First-principles data

Crystal  Space group  Theory  Computed electronic band gap [eV]  expt.
GeO2  C2/c  hybrid DFT (HSE06)  5.5  GeO2 (amorphous): optical gap 5.63 eV